First-principles data

crystal & space group & system & method & result \\
\hline
ordered ScMn$_{2}$Si$_{0.5}$Ge$_{0.5}$C & Amm2, #38 & [100]–[001] shear strain: +4.5% & r2SCAN & mean distance to the nearest neighbour 2.050 Å; shortest distance from C to its first shell of neighbours 1.789 Å; longest distance from C to its first shell of neighbours 1.810 Å \\
Ni$_{7}$V & P$\bar{6}$m2, #187 & at the lattice parameters of HfNi$_{7}$ & PBEsol & mean distance to the nearest neighbour 2.517 Å; mean distance from the V site to its 12 nearest neighbours 2.532 Å \\
Ga$_{3}$SbAs$_{4}$ & P3m1, #156 & at the lattice parameters of Ga$_{3}$AlAs$_{4}$ & r2SCAN & mean distance to the nearest neighbour 2.415 Å; mean distance from the Sb site to its 4 nearest neighbours 2.684 Å \\
CH$_{3}$Cl$_{3}$Sn & Pnma, #62 & [001]–[010] shear strain: +2.4% & r²SCAN+D3(BJ) & mean distance to the nearest neighbour 1.685 Å; shortest distance from Sn to its first shell of neighbours 2.116 Å; longest distance from Sn to its first shell of neighbours 2.660 Å \\
TlAu$_{6}$La$_{2}$ & P$\bar{3}$m1, #164 & at the lattice parameters of La$_{2}$Au$_{6}$Al & r2SCAN & mean distance to the nearest neighbour 2.861 Å; mean distance from the Tl site to its 6 nearest neighbours 2.764 Å \\
MnAl & Pm-3m & +1% biaxial strain in the (110) plane, other dimensions held & r2SCAN & mean distance to the nearest neighbour 2.629 Å; shortest distance from Mn to its first shell of neighbours 2.629 Å; longest distance from Mn to its first shell of neighbours 2.647 Å \\
Ca$_{4}$SbS$_{2}$Cl & I4/mmm, #139 & at the lattice parameters of Ca$_{4}$AsS$_{2}$Cl & HSE06 & mean distance to the nearest neighbour 2.889 Å; mean distance from the Sb site to its 6 nearest neighbours 2.912 Å \\
CrB-type MoB & - & uniaxial strain ∥ [010]: +1.6%, transverse dimensions constant & r2SCAN & mean distance to the nearest neighbour 2.085 Å; shortest distance from B to its first shell of neighbours 1.849 Å; longest distance from B to its first shell of neighbours 1.849 Å \\
Zr2NbRh2 & Immm & on the lattice of Zr2NbCo2 & PBEsol & mean distance to the nearest neighbour 2.547 Å; mean distance from the Rh site to its 3 nearest neighbours 2.391 Å \\
Cs2Hg2Te3 & C2/m & +3% shear strain between [100] and [010] & HSE06 & mean distance to the nearest neighbour 3.083 Å; shortest distance from Te to its first shell of neighbours 2.823 Å; longest distance from Te to its first shell of neighbours 3.044 Å \\
Ta3TeSeS4 & - & sheet & r2SCAN & mean distance to the nearest neighbour 2.514 Å; height between the outermost atoms 3.603 Å; lattice constant a 5.983 Å; lattice constant b 10.35 Å; mean distance from the Ta site to its 6 nearest neighbours 2.548 Å \\
chalcopyrite GaCuSe$_{2}$ & - & +1.6% biaxial strain in (110), no Poisson relaxation & HSE06 & mean distance to the nearest neighbour 2.449 Å; shortest distance from Ga to its first shell of neighbours 2.445 Å; longest distance from Ga to its first shell of neighbours 2.453 Å \\